Simulation summary

Sr2MgRhO6 in I4/m, (100) surface, 11.0 Å film
functional: HSE06
remark: not the ground state; doubtful
theoretical band gap: 0.6 eV

WMo2Al8 in No. 12, (100)-oriented surface, 4.5 Å film
functional: r2SCAN
mean distance to the nearest neighbour: 2.605 Å
distance between the film's outermost nuclei: 3.735 Å
shortest distance between two atoms: 2.343 Å

Ni8N in No. 225, (111)-oriented surface, 16.4 Å film
functional: r2SCAN+rVV10
work function: 5.2 eV

MgHfTiO5 in Cmc21
functional: MACE-MPA-0 (machine-learned potential)
volume: 13 Å³/atom

Sc2Rh6B in No. 225
functional: MACE-MPA-0 (machine-learned potential)
bulk modulus: 193 GPa

rhenium ditelluride in No. 2, ultrathin sheet, 1 layer
functional: SevenNet-0+D3(BJ) (machine-learned potential)
cleavage energy: 0.6 J/m2

Al2ZrO5 in No. 63
functional: PBEsol
volume: 11 Å³/atom

TaO2 in I41/a, (110) surface, 10.2 Å film
functional: SevenNet-0 (machine-learned potential)
surface energy: 0.9 J/m2

SnF3 in No. 225, (001)-oriented surface, 4.3 Å film
functional: SevenNet-0 (machine-learned potential)
surface energy: 0.3 J/m2

BaIn4Sb2 in No. 12, (010)-oriented surface, 12.7 Å film
functional: PBEsol
theoretical band gap: 0.0 eV

BaCu2Sb2Se6 in No. 2, Bi_Se (next to 1 Cu and 2 Sb), 1 in 18
functional: HSE06
theoretical widest gap near the Fermi level: 0.768 eV
theoretical gap between filled and empty levels: 0.000 eV

Pt7Ni2, (11-20)-oriented slab, about 7 Å thick ({211} on the underlying cubic axes), with Au for the outermost Pt
functional: r2SCAN
density of states within about 0.2 eV of the Fermi level: 0.757 states/eV per atom
spin polarisation near the Fermi level: -30.74 %
largest spin moment on one atom: 1.215 μB

Nb2Ru6B in No. 225, (111)-oriented surface, 13.6 Å film
functional: HSE06
work function: 4.8 eV

NbFe2In in No. 225, (110)-oriented surface, 4.3 Å film
functional: HSE06
theoretical band gap: 0.0 eV

Cu2In2Sb in No. 12, (010)-oriented surface, 11.5 Å film
functional: LDA
remark: doubtful: it includes the strain energy of another functional's geometry
surface energy: 0.8 J/m2

Ca2Pt4ZnSn3 in No. 115
functional: HISS
density of states within about 0.4 eV of the Fermi level: 0.404 states/eV per atom

NbMo6 in R-3m, (0001) surface, 19.1 Å film
functional: r2SCAN
mean distance to the nearest neighbour: 2.669 Å
distance between the film's outermost nuclei: 17.83 Å
shortest distance between two atoms: 2.506 Å

SrCa3Pt8 in No. 8, La_Ca (next to 1 Ca, 12 Pt and 3 Sr), 1 in 9
functional: HSE06
density of states within about 0.4 eV of the Fermi level: 0.486 states/eV per atom

TiNbW4N6 in No. 25, S_N (site 1 of 4), 1 in 12
functional: r2SCAN
substitution energy: 2.3 eV

Al5AsSb4 in No. 82, H_i^0, 40-atom cell, from the pure elements
functional: PET-OMat-S (machine-learned potential)
formation energy: 1.1 eV

Ca2Cu8Sb3As in No. 38
functional: r2SCAN
mean distance from As to its 6 nearest neighbours: 2.508 Å

Ba6IrO2 in C2/m, (010) surface, 8.7 Å film
functional: PBEsol
density of states within about 0.2 eV of the Fermi level: 0.623 states/eV per atom

Mn3P, (001)-oriented slab, about 9 Å thick, with V for the outermost Mn
functional: r2SCAN
remark: doubtful
density of states within about 0.2 eV of the Fermi level: 0.656 states/eV per atom
spin polarisation near the Fermi level: -2.13 %
largest spin moment on one atom: 3.263 μB

MgLa3Al in No. 63
functional: TM
remark: doubtful: it includes the strain energy of another functional's geometry
formation energy: -0.2 eV/atom